r2SCAN predicts that cubic CrAl3 (space group #221) has a nearest neighbours (Cr–Al) of 2.75 Å. HSE06 gives hexagonal hafnium ditelluride (HfTe2) (space group #186) a computed least direct gap of 1.07 eV and a computed band gap with spin-orbit coupling of 0.00 eV. r2SCAN gives tetragonal La2Pt6P3 (space group #141) a plasma frequency of 3.18 eV, a rms Fermi velocity of 3.79 ×10⁵ m/s, a resistivity times mean free path of 20.0 ×10⁻¹⁶ Ω m², a lowest plasma frequency of 1.10 eV, a highest plasma frequency of 3.82 eV and a resistivity times mean free path along best axis of 14.0 ×10⁻¹⁶ Ω m². HSE06 predicts that monoclinic Cs3InV2Cl9 (space group #12) has a sizes of the largest moments within atomic spheres (V) of 2.40 μB. HSE06 predicts that trigonal Tl2OsF6 (space group #164) has a computed least direct gap of 2.22 eV. r2SCAN+rVV10 gives monoclinic La5Te5S (space group #12) a field gradient Vzz (S) of 1.97 ×10²¹ V/m², a field gradient's asymmetry (S) of 0.12, a quadrupole coupling size (S) of 3.31 MHz and a highest NQR line (S) of 1.66 MHz. r2SCAN predicts that La6CoPtAu2 (space group P21/c) has a states at the Fermi level of 1.05 per eV per atom. r2SCAN gives monoclinic vanadium antimonate (VSbO4) (space group #14) a hole mass (along c) of 2.6 m_e and a hole mass (along b) of 2.8 m_e. r2SCAN gives tetragonal EuYIn2 (space group #123) a plasma frequency of 3.50 eV, a rms Fermi velocity of 4.28 ×10⁵ m/s, a resistivity times mean free path of 19.7 ×10⁻¹⁶ Ω m², a lowest plasma frequency of 2.99 eV, a highest plasma frequency of 3.73 eV and a resistivity times mean free path along best axis of 17.9 ×10⁻¹⁶ Ω m². r2SCAN+rVV10 predicts that orthorhombic K2FeSe2 (space group #72) has a mean electron effective mass of 2.90 m_e. r2SCAN predicts that monoclinic Li4GdOsO6 (space group #5) has a net magnetic moment of 0.00 μB/atom. r2SCAN predicts that Ti2TaRh3 (space group P4/mmm) has a field gradient Vzz (Ti) of 0.11 ×10²¹ V/m², a field gradient's asymmetry (Ti) of 0.00, a quadrupole coupling size (Ti) of 0.634 MHz, a highest NQR line (Ti) of 0.136 MHz, a field gradient Vzz (Ta) of -3.37 ×10²¹ V/m² and a field gradient's asymmetry (Ta) of 0.00. r2SCAN+rVV10 predicts that monoclinic K2Ag2ThS4 (space group #12) has a hole mass (along b) of 0.44 m_e, a hole mass (at 2° from a) of 3.4 m_e and a hole mass (at 2° from the normal to the ab plane) of 16 m_e. r2SCAN gives trigonal NbW3Be8 (space group #156) an interband ε2 (0.5 eV) of 35, an interband ε2 (0.75 eV) of 36, an interband ε2 (1 eV) of 36, an interband ε2 (1.25 eV) of 40, an interband ε2 (1.5 eV) of 32 and an interband ε2 (2 eV) of 27. r2SCAN predicts that orthorhombic ScAuZn (space group #71) has a quadrupole coupling size (Zn) of 31.3 MHz and a highest NQR line (Zn) of 9.35 MHz. r2SCAN+rVV10 predicts that trigonal BaAg2(CO3)2 (space group #147) has a nearest neighbours (C–O) of 1.29 Å, a nearest neighbours (Ag–O) of 2.27 Å and a nearest neighbours (Ba–O) of 2.64 Å.